First-principles data

| compound | space group | system | method | largest displacement magnitude among host-lattice atoms [angstrom] |
|---|---|---|---|---|
| Hf3Zr3Al2N2 | No. 38 | neutral aluminum-on-hafnium antisite (Al_Hf) (14-fold site), 30-atom supercell | DFT-PBEsol | 0.161 |
| ZrTi3O8 | No. 6 | neutral oxygen self-interstitial (O_i), 24-atom supercell | DFT-PBEsol | 1.098 |
| NaYS2 | No. 166 | neutral copper in an interstitial position (Cu_i), 28-atom supercell | DFT (r2SCAN) | 0.336 |
| MgO | Fm-3m | neutral O interstitial, 54-atom cell | DFT-PBE | 0.705 |
| RuCoNi2Si8 | No. 123 | neutral cobalt self-interstitial (Co_i), 24-atom supercell | DFT-PBE | 0.092 |
| TaB | No. 225 | neutral oxygen in an interstitial position (O_i), 32-atom supercell | DFT-PBEsol | 0.169 |
| HfZrTi2O8 | I-4 | neutral O vacancy (site 1 of 2), 24-atom cell | DFT-PBEsol | 0.186 |
| GeSiO4 | No. 4 | neutral oxygen self-interstitial (O_i), 24-atom supercell | DFT-PBEsol | 0.710 |
| Sn | No. 225 | neutral hydrogen in an interstitial position (H_i), 27-atom supercell | DFT-PBE | 0.138 |
| LiLa4CuO8 | Cmmm | neutral F interstitial, 28-atom cell | DFT (LDA) | 0.361 |
| Ga3AlN3As | No. 156 | neutral nitrogen self-interstitial (N_i), 48-atom supercell | DFT-PBEsol | 1.119 |
| Hf2ZrTiO8 | No. 6 | neutral vacant oxygen site (Va_O) (next to 1 Ti), 24-atom supercell | DFT-PBEsol | 0.183 |
| α-cristobalite SiO2 | - | neutral hydrogen in an interstitial position (H_i), 24-atom supercell | DFT-PBE | 0.034 |
| CsRb3H4 | No. 221 | neutral cesium self-interstitial (Cs_i), 32-atom supercell | DFT-PBEsol | 2.601 |
| C | No. 166 | neutral carbon self-interstitial (C_i), 36-atom supercell | rev-vdW-DF2 | 0.146 |
| CuPt-ordered InAlP2 | R3m | neutral Li interstitial, 28-atom cell | DFT-PBEsol | 0.069 |
| GeSi4 | No. 8 | neutral copper in an interstitial position (Cu_i), 30-atom supercell | DFT-PBE | 0.061 |
| ferroelectric LiTaO3 | R3c | neutral O interstitial, 40-atom cell | DFT-PBE | 0.783 |
| HfGeO4 | No. 65 | neutral hydrogen in an interstitial position (H_i), 24-atom supercell | DFT-PBE | 0.236 |
| HfZr2TiO8 | No. 121 | neutral hafnium self-interstitial (Hf_i), 24-atom supercell | DFT (r2SCAN) | 0.353 |
| SnSi5C6 | No. 156 | neutral hydrogen in an interstitial position (H_i), 48-atom supercell | DFT-PBEsol | 0.179 |
| BaCd2CSe | No. 156 | neutral selenium-on-cadmium antisite (Se_Cd) (7-fold site), -1% biaxial epitaxial strain on (0001) (ordered-phase indexing), 30-atom simulation cell | DFT-PBE | 0.943 |
| NbWTi2O8 | No. 8 | neutral vacant oxygen site (Va_O) (site 8 of 8), 36-atom supercell | DFT (r2SCAN) | 0.698 |
| In2AlP3 | No. 156 | neutral fluorine in an interstitial position (F_i), 24-atom supercell | DFT (r2SCAN) | 0.339 |
| In2Ga3Sb5 | No. 8 | neutral gallium self-interstitial (Ga_i), 30-atom supercell | DFT (r2SCAN) | 0.123 |
| LaBN2 | P-1 | neutral B interstitial, 24-atom cell | DFT-PBEsol | 0.284 |
| Si3CSn2 | No. 156 | neutral silicon self-interstitial (Si_i), 24-atom supercell | DFT-PBEsol | 1.589 |
| Si-II | - | neutral nitrogen in an interstitial position (N_i), 32-atom supercell | DFT-PBEsol | 0.419 |
| SrPbTi2O6 | Pmm2 | neutral O interstitial, 30-atom cell | DFT-PBE | 0.781 |
| Ba2LaCu2TaO8 | No. 123 | neutral hydrogen in an interstitial position (H_i), 28-atom supercell | DFT-PBEsol | 0.143 |
| Zn2SSe | No. 160 | neutral zinc self-interstitial (Zn_i), 28-atom supercell | DFT-PBE | 0.161 |
| Nb2CuAl | Pmmm | neutral H interstitial, 32-atom cell | DFT-PBEsol | 0.072 |